Cu4HgSn [C2/m] was studied in BEEF-vdW, where its density of states within about 0.2 eV of the Fermi level equals 0.261 states/eV per atom.
wurtzite Si0.5Ge0.5 [P63mc] was studied in GFN1-xTB (tight binding), where its lowest optical phonon at the zone centre (negative if imaginary) equals 62.44 cm⁻¹.
Si3GeSn2 [P3m1] (-1% biaxial strain in the (0001) plane) was studied in HSE06, where its density of states within about 0.4 eV of the Fermi level equals 0.115 states/eV per atom.
Within MACE-MPA-0 (machine-learned potential), ZrIrGa5 [P4/mmm] (remark: without LO-TO splitting) is found to have a highest zone-center phonon of 251 cm-1.